Simulation summary

formula; symmetry; case; theory; remark; substitution energy E_sub [eV]
Sr2Au; I4/mcm; Zn_{Au} center, 1 out of 8; r2SCAN; -; 1.4
Si3CGe2; P3m1; Sb_{Ge} center (site 1 of 2), 1 out of 8; r2SCAN; -; 1.2
MgTi2O4; R3m; Se_{O} center (site 4 of 4), 1 out of 16; MACE-MPA-0 (machine-learned potential); -; 5.0
Sr2NiZn2P3; P63/mmc; Ba_{Sr} center, 1 out of 12; MACE-MPA-0 (machine-learned potential); -; 0.4
Mg2ZrO4; I41/amd; Au_{Mg} center, 1 out of 8; r2SCAN; -; 7.8
ScAl2CNO; R-3m; Lu substituting for Sc (next to 6 C), 1 in 6; PBEsol; -; 0.4
Y6As2PTe3; P-1; Se_{Te} center (site 2 of 2), 1 out of 9; r2SCAN; -; -0.8
LiZnPO4; I-4; Sn_{P} center, 1 out of 5; HSE06; doubtful: it includes the strain energy of another functional's geometry; 8.3